[DD-PBE0 on HSE06 geometries] α-Al2O3 in R-3c, interstitial Ta, charge 0, spin 1/2, about C1 symmetry, nucleus: Al with 6 O at 1.83 to 2.05 Å, 2.96 Å from the atom with the most spin (remark: the isotropic part lacks core polarization): ²⁷Al isotropic hyperfine coupling constant = 18.3 MHz, ²⁷Al dipolar hyperfine coupling b (A_∥ = a_iso + 2b) = 0.56 MHz
[DFT-HSE06] aluminium nitride, defect pair of an yttrium substitutional on aluminum and an interstitial hydrogen atom (Y_Al–H_i), charge 0, spin 1/2, about Cs symmetry, nucleus: Al with 4 N at 1.87 to 1.89 Å, 4.08 Å from the atom with the most spin (remark: this charge is never the stable one; the isotropic part lacks core polarization): ²⁷Al isotropic hyperfine coupling constant = 14.7 MHz, ²⁷Al dipolar hyperfine coupling b (A_∥ = a_iso + 2b) = 1.50 MHz